compound  symmetry  method  result
Ac3Rb4S8Sc  R-3m  r²SCAN+rVV10  first-neighbor distance r(Sc–S) 2.72 angstrom; first-neighbor distance r(Ac–S) 2.96 angstrom; first-neighbor distance r(Rb–S) 3.31 angstrom
Ag2Br6Mn  Pnnm  r²SCAN+U+rVV10  mean Bader atomic volume of silver 17.6 Å³; mean Bader atomic volume of manganese 11.6 Å³; mean Bader atomic volume of bromine 32.0 Å³
Cs2CoPdO4  C2/m  r²SCAN+U+rVV10  me* (DOS) 14 m0; effective density of states for electrons at room temperature 1.3e+21 cm^-3; energy difference from the first conduction band to the next with the same spin 0.73 eV; hole effective mass mh* 3.4 m0; DOS effective mass m*_DOS (holes) 14 m0; effective valence band density of states (300 K) 1.4e+21 cm^-3
CoPdPtAu  P4mm  r2SCAN  N(EF) with SOC 0.57 per eV per atom
Mn3O6Sr  Cc  r²SCAN+U  C46 6.5 GPa
Al2Au9Ca3  Immm  r2SCAN  average Bader charge of Ca 1.47 e; average Bader charge of Au -0.87 e; average Bader charge of Al 1.70 e
Co6PtY12  Im-3  r2SCAN  mean Bader atomic volume of yttrium 19.4 Å³; mean Bader atomic volume of cobalt 25.2 Å³; mean Bader atomic volume of platinum 43.8 Å³
CsF6IrRb  P312  r2SCAN  Cs-site Vzz 0.28 ×10²¹ V/m²; asymmetry parameter of the electric field gradient at Cs 0.00; Cs NQCC (absolute value) 0.023 MHz; highest NQR transition frequency for Cs 0.005 MHz; Rb-site Vzz 6.39 ×10²¹ V/m²; asymmetry parameter of the electric field gradient at Rb 0.00